Simulation summary

a-InGaZnO$_{4}$ (cooling rate 3 K/ps), O atom (bonded to 1 In, 1 Ga and 1 Zn; 3.66 Å from the defect) at an O vacancy (charge 0; the missing O was bonded to 2 In, 1 Ga and 1 Zn; nearest metals Ga at 1.5 Å, Zn at 1.8 Å, In at 2.0 Å, In at 2.5 Å and Zn at 3.3 Å)
functional: r²SCAN
remark: such values missed their lab check; a learned potential made the glass; the sign means little, as η is near 1
oxygen-17 quadrupolar coupling C_Q: 3.16 MHz
EFG tensor asymmetry: 0.97